Simulation summary

According to PET-OMat-S (machine-learned potential), LaSc2In3 (P4/mmm) (remark: without LO-TO splitting) has a highest optical phonon frequency at Γ of 183 cm⁻¹.